α-cristobalite SiO2(101) with 2.4 trimethylsilyl-capped oxygen atoms and 2.4 OH groups per nm², band of the antisymmetric deformation of CH3 bonded to Si (6 modes per cell) at the reacting site after the step O-H* + HfCl4 → O-HfCl3* + HCl, 1.6 nm² cell by DFT (PBEsol) (remark: not checked against measurements; one of several forms of this termination; the product may have lower forms) → infrared band strength per cell for out-of-plane polarisation 5.4 km/mol